PtMn3O8 [#166] / r2SCAN+U+rVV10 / rms vibrational amplitude of manganese along a single axis at T = 298 K 0.068 Å / rms vibrational amplitude of platinum along a single axis at T = 298 K 0.062 Å / rms vibrational amplitude of oxygen along a single axis at T = 298 K 0.076 Å